formula  theory  smallest bond length between Al of the adsorbate and Co of the surface [angstrom]  d_min(Al_ads-Al_surf) [angstrom]  internal Al-C bond length of the adsorbate [angstrom]  internal C-H bond length of the adsorbate [angstrom]  C–C bond length in the adsorbate [angstrom]
Al(C2H5)/CoAl(110) with mixed Al/Co termination  rev-vdW-DF2  2.37  2.77  1.97  1.10  1.54